Calculated properties

compound  space group  method  heat of formation [eV per atom]  measured
Ni5Co4  I4/mmm, tetragonal  HSE06  -0.12  -
Zr2BiNaO6  R3, rhombohedral  r²SCAN+D3(BJ)-ATM  -2.85  -
K2H2Te  C2/c  r²SCAN+SOC  -0.73  -
CrRbTeS  Cm, monoclinic  PET-OMat-S (machine-learned potential)  -0.67  -
Na6OPo2  P-3m1, trigonal  MS-B86bl  -0.89  -
NbWSi4  P4/nmm, tetragonal  r²SCAN-L  -0.26  -
Zn5S4Se  R3m, rhombohedral  r²SCAN  -0.96  -
Ti4PN2S  P-6m2, hexagonal  optB88-vdW  -1.68  -
Hg4Pb2STe5  P3m1, trigonal  PET-OMAD-S (machine-learned potential)  -0.11  -
Ti2AgCu  P4mm  MS-PBEl  -0.12  -
NiIr4  R-3m, rhombohedral  HSE06  0.05  -
TbCsS2  P6_3/mmc, hexagonal  SevenNet-l3i5 (machine-learned potential)  -1.84  -
SnTi2MgSrO8  Cm, monoclinic  r²SCAN  -2.88  -
SnZnInLa  Pmmm, orthorhombic  PBEsol  -0.46  -
BaRhAsO6  P312  r²SCAN+rVV10  -1.66  -
rhombohedral AlLaO3  -  LDA  -3.79  formation enthalpy = -1801.6 kJ/mol (perovskite, 298 K)